Formula; System; Theory; Remark; Hf–N separation at the saddle point for the bond that forms [Å]; Cl–Hf separation at the saddle point for the bond that forms [Å]; d_TS(Hf–Cl) of the bond cleaved in the reaction [Å]; Lower bound on the saddle-point imaginary frequency [cm⁻¹]
aminated monoclinic HfO2(001), with 3.8 bridging NH2 and 3.8 bridging OH per nm²; reaction HfCl4 → HfCl3* + Cl*, 1.06 nm² cell; r²SCAN+rVV10; the slab has a lower form; 2.10; 2.59; 3.52; 59